Simulation summary

Q: What does DFT-PBEsol give for C14 TaMn2 (biaxially strained by +1.6% in the (0001) plane)?
A: The out-of-plane strain ε⊥ for the (0001) orientation is -1.402 %.

Q: What does DFT-PBE give for NaAlO2 (sodium aluminum oxide) (No. 227)?
A: The theoretical direct gap Eg,dir is 1.419 eV.

Task: estimate the PET-OMAD-S (machine-learned potential) result for In (No. 194) (remark: without LO-TO splitting).
Answer: highest-frequency Γ mode without LO–TO splitting 112 cm^-1

Q: What does PET-OMat-S (machine-learned potential) give for TaTiW5Mo (R3m)?
A: The bulk modulus B0 is 249 GPa.